{"formula": "Pt2Zr2Te2SSe5", "sg": "No. 6", "xc": "rev-vdW-DF2", "energy of formation [eV/atom]": -0.81}
{"formula": "melilite-type CdSr2Ge2OS6", "xc": "SevenNet-0 (machine-learned potential)", "energy of formation [eV/atom]": -1.24}
{"formula": "Ba2Si3", "sg": "No. 63", "xc": "GAM", "remark": "doubtful: it includes the strain energy of another functional's geometry", "energy of formation [eV/atom]": -0.09}
{"formula": "Ni16Fe6CoMn", "sg": "No. 65", "xc": "r2SCAN meta-GGA", "energy of formation [eV/atom]": -0.10}
{"formula": "HfAg2Cl6", "sg": "No. 162", "xc": "DFT-LDA", "remark": "doubtful: it includes the strain energy of another functional's geometry", "energy of formation [eV/atom]": -1.32}
{"formula": "Pt8Nb3Ta", "sg": "No. 71", "xc": "PET-OMat-S (machine-learned potential)", "energy of formation [eV/atom]": -0.68}
{"formula": "La6Sb2AsBr6", "sg": "No. 162", "xc": "PET-MAD-S 1.6 (machine-learned potential)", "remark": "doubtful: it includes the strain energy of another functional's geometry", "energy of formation [eV/atom]": -2.03}
{"formula": "Au3In3S3Te2Se", "sg": "Cm", "xc": "r2SCAN meta-GGA", "remark": "doubtful: this method may have relaxed the cell to another structure than the given one", "energy of formation [eV/atom]": -0.30}
{"formula": "Sn2Na3F6Cl", "sg": "No. 167", "xc": "HSE06 hybrid DFT", "remark": "doubtful: it includes the strain energy of another functional's geometry", "energy of formation [eV/atom]": -2.44}
{"formula": "Cu2GeS3", "sg": "Imm2", "xc": "N12", "remark": "doubtful: it includes the strain energy of another functional's geometry", "energy of formation [eV/atom]": -0.31, "expt.": "Cu2GeS3 (Cc): formation enthalpy -226 kJ/mol, or -0.39 eV/atom (298 K, EMF)"}
{"formula": "NiPd2Te4", "sg": "No. 12", "xc": "PET-OMat-S (machine-learned potential)", "energy of formation [eV/atom]": -0.31}
{"formula": "Ti3Si", "sg": "Pm-3n", "xc": "MS1", "remark": "doubtful: it includes the strain energy of another functional's geometry", "energy of formation [eV/atom]": -0.38}